Calculations on BaCaSi [P4/nmm, #129] (temp. 600 K) with r2SCAN yield a κL along a of 1.3 W/mK, a lattice thermal conductivity along the b axis of 1.3 W/mK and a phonon thermal conductivity parallel to c of 0.75 W/mK.